Simulation summary

HSE06 predicts that tetragonal InPO$_4$ in I4$_1$/amd, no. 141 has a theoretical bandgap of 5.14 eV. When InPO4 (orthorhombic, Cmcm) is measured, the band gap is 4.5 eV. r²SCAN predicts that the (0001) surface of BiScO3 in R-3 has a surface energy σ of 0.06 J/m2.